DFT results

Formula, Space group, Case, Functional, Result
Al1 Fe2 Ga1 Mn4, No. 47, superlattice with 2/2 periodicity, HSE06, theoretical band gap 0.00 eV
Ag2 Ga1, No. 63, -, MACE-MPA-0 (machine-learned potential), volume 17.6 Å³ per atom
Ag1 Ta3, No. 123, -, EAM (force field), volume 18.3 Å³ per atom
Ag2 Al1 O4 Sc1, No. 10, superlattice with 1/1 periodicity, MACE-MPA-0 (machine-learned potential), formation energy -2.21 eV per atom
In1 Ru1 Sn1, No. 127, superlattice with 1/1 periodicity, PBEsol, volume 19.9 Å³ per atom
Co1 Fe1 Hf2 Ni2 Zr2, No. 38, superlattice with 2/2 periodicity, r²SCAN, mean distance from Fe to its 9 nearest neighbours 2.665 Å
Sc2GeTe, R-3m, -, PBEsol, density of states within about 0.4 eV of the Fermi level 0.252 states/eV per atom
K6 O1 S1 Se1, No. 164, superlattice with 2/2 periodicity, MACE-MPA-0 (machine-learned potential), formation energy -1.05 eV per atom
As2 Ge4 K4 P1 Sb1, No. 8, -, TASK, theoretical band gap 1.20 eV
H1 In1 Sn1 Sr1, No. 156, -, PBEsol, mean electron effective mass 0.18 electron masses
As1 Bi1 Ge2 Se2, No. 11, superlattice with 2/2 periodicity, r²SCAN+D3(BJ), mean distance from Bi to its 3 nearest neighbours 2.734 Å; mean distance from As to its 3 nearest neighbours 2.602 Å
Pt2Al3, P-3m1, -, rev-vdW-DF2, density of states within about 0.4 eV of the Fermi level 0.184 states/eV per atom